[derived from a calculation of effective masses (r2SCAN on HSE06+D3's structure, without spin-orbit coupling)] rhombohedral YI₃ (yttrium iodide) [R3̄]: heavier-to-lighter carrier mean effective mass ratio (r2SCAN) = 1.57
[derived from a calculation of effective masses (r2SCAN on HSE06+D3's structure, without spin-orbit coupling)] rhombohedral AlI₃ (aluminum iodide) [R3̄]: heavier-to-lighter carrier mean effective mass ratio (r2SCAN) = 1.64